1. monoclinic ZrO2 (space group P21/c, #14), defect pair of a La substitutional on Zr and a C substitutional on O, charge 0, spin 1/2, on the O site with 4 Zr at a mean 2.21 Å, about C1 symmetry, nucleus: Zr with 6 O at 2.02 to 2.39 Å and 1 C at 2.15 Å, 2.15 Å from the atom with the most spin: DFT-HSE06 e²qQ/h (⁹¹Zr) -59.7 MHz, asymmetry parameter of the electric-field-gradient (EFG) tensor 0.17, site spin magnetisation (Voronoi-cell integration) 0.008 electrons, site-projected net spin of s character (PAW sphere) -0.001 electrons, d-projected spin magnetization within the atom's PAW sphere 0.003 electrons, f-orbital spin population in the atom's PAW sphere 0.001 electrons
2. ZrHfO4 (space group Pc, #7), defect pair of a Ga substitutional on Hf and an Al substitutional on Zr, polar orthorhombic phase, Hf and Zr in alternate (001) planes, charge -1, spin 1/2, about C1 symmetry, nucleus: Zr with 7 O at 2.01 to 2.42 Å, 2.42 Å from the atom with the most spin: PBEsol on HSE06 geometries (remark: this charge is never the stable one) e²qQ/h (⁹¹Zr) -33.0 MHz, site spin magnetisation (Voronoi-cell integration) -0.009 electrons